rev-vdW-DF2 run on decomposition of SiH₃N(CH₃)₂* to N(CH₃)₂* + SiH₃* on t-MoSi₂(112) with Si termination and a precoverage of 5.6 I/nm², 1.24 nm² cell (remark: the surface itself rearranges; the layer rearranges into a higher form than its reference, and a lower one may exist; the search may have missed a lower arrangement of the layer) finished: N-Si distance in the transition state (breaking bond) = 2.33 Å, magnitude of the transition state's imaginary frequency (rigid slab) = 136 cm-1, net Bader charge on the adsorbate in the transition state = -0.56 e, zero-point correction to the forward barrier = -0.05 eV
HSE06 on r2SCAN geometries run on a-InGaZnO (In:Ga:Zn = 1:4:1), O atom (bonded to 3 Ga at 1.83 to 1.97 Å) (the higher in coupling of 2 such), defect-free, quenched sample 7 (remark: such values missed their lab check; a learned potential made the glass) finished: quadrupole coupling C_Q of ¹⁷O = 5.76 MHz
harmonic transition-state theory on rev-vdW-DF2 run on reaction Ir(MeCp)(chd)* → Ir(cyclo[CH2CHCHCHCHCH])(MeCp)* + H* on Ir(211) precovered with 1.6 (MeCp) per nm², 1.82 nm² cell, chd: 1,3-cyclohexadiene (remark: this method missed its lab check on clean surfaces' barriers; an adsorbate's ring lies on the surface, and has nearly left its metal; may be too fast, as any rise to the separated fragments isn't counted) finished: log10 of the forward rate constant in s⁻¹ (200 °C) = 4.2, log10 of the forward rate constant in s⁻¹ (300 °C) = 5.7, log10 of the forward rate constant in s⁻¹ (400 °C) = 6.8
r2SCAN ΔSCF on r2SCAN+rVV10 geometries run on clean (100) surface of MgO, C atom (bonded to H, O and 2 C) of intact adsorbed AlMe2(OiPr), coverage 0.71 per nm² (remark: not checked against measurements) finished: core-level C 1s binding-energy shift (relative to C bonded to H, O and 2 C in gaseous AlMe2(OiPr)) = -0.92 eV, initial-state part of the C 1s shift (relative to C bonded to H, O and 2 C in gaseous AlMe2(OiPr)) = -0.10 eV, final-state (screening) part of the C 1s shift (relative to C bonded to H, O and 2 C in gaseous AlMe2(OiPr)) = -0.82 eV